Simulation summary

Crystal & Symmetry & System & Functional & Result & experiment \\
\hline
tetragonal Ta-Nb-Sn compound TaNb2Sn & P4_2/mmc, no. 131 & - & PBE & modulus of elasticity in shear 43 GPa; elastic modulus (E) 119 GPa & - \\
cubic Hf-Rh-Ga compound Hf4Rh7Ga6 & Im-3m, no. 229 & - & r2SCAN & atomic volume 16 Å³ per atom & - \\
hexagonal Y-Re-Os compound Y2ReOs3 & P6_3/mmc, no. 194 & - & PBE & E_hull (compound itself excluded from the hull) -5 meV per atom & - \\
monoclinic indium protactinium oxide (InPaO4) & C2/c, no. 15 & gap: HSE06, wavelength: 589, thickness: 500 & r2SCAN+rVV10 with independent particles and HSE06's gap, at 589 nm & refractive index at 589 nm (for photon energies below the direct gap) 2.23; optical birefringence at λ = 589 nm (provided ħω is below the direct bandgap) 0.062 & - \\
orthorhombic La-Pt-In compound LaPtIn2 & Cmcm, no. 63 & - & PBE & bulk modulus 78 GPa & - \\
cubic magnesium palladium antimonide (Mg2PdSb) & Fm-3m, no. 225 & - & r2SCAN+rVV10 & width of the energy window containing the central 80% of the filled palladium d-orbital weight 2.41 eV & - \\
RuIrAs3S & P-1 & - & HSE06 & theoretical band gap 0.8 eV & - \\
Cr2Rh4ZnGe & P4/mmm & - & PBE & D_calc 9.85 g/cm^3; E_hull (compound itself excluded from the hull) 2 meV per atom; energy of cohesion 4.79 eV/atom; N(EF) 0.43 per eV per atom & - \\
orthorhombic lithium zinc rhenium nitride (LiZn2ReN4) & Pmn2_1, no. 31 & - & PBE & formation energy per atom -0.2 eV/atom & - \\
rhombohedral Li-Co-Pd-Cu compound LiCo2Pd4Cu & R-3m, no. 166 & - & r2SCAN & atomic volume 13 Å³ per atom & - \\
POF3 & P-3m1 & - & r2SCAN+D4 & atomic volume 14 Å³ per atom & - \\
rhombohedral sodium actinium selenide (NaAcSe2) & R-3m, no. 166 & - & r2SCAN+rVV10 & formation energy per atom -2.0 eV/atom & - \\
Ta3Rh2IrSn3 & Imm2 & temperature: 300, doping: 20 & r2SCAN & n-type Fermi surface complexity factor Nv*K* at 10²⁰ cm⁻³ and 300 K 2.9; n-type power factor anisotropy at 300 K (best-axis peak over worst-axis value at the same doping) 1.0; p-type Nv*K* at 300 K and a carrier density of 10²⁰ cm⁻³ 8.9; p-type PF_best/PF_worst at 300 K and the optimal doping for the best axis 1.7 & - \\
AgClF & Cmmm & - & r2SCANh & atomic volume 20 Å³ per atom & - \\
hexagonal Lu-Pd-Ag-Al compound Lu3PdAg2Al3 & P-62m, no. 189 & - & r2SCAN & D_calc 8.65 g/cm^3; energy of cohesion 4.31 eV/atom; N(EF) 0.55 per eV per atom & - \\
rhombohedral MnSn(BO3)2 & R-3, no. 148 & - & r2SCAN+U & D_calc 4.77 g/cm^3 & density = 4.78 g/cm³ (tusionite, dolomite type, calculated from cell, X-ray) \\